DFT results

- α-trisilicon tetranitride, Mg substitutional on Si (Mg(Si)), Wyckoff 6c, CN = 4 (N), d_avg = 1.73 Å: DFT (r2SCAN) nearest-neighbor Mg-N distance (charge state -1) 1.90 Å, off-center distance of the Mg dopant, charge state -1 0.05 Å, nearest-neighbor Mg-N distance (charge state -2) 1.92 Å, off-center distance of the Mg dopant, charge state -2 0.04 Å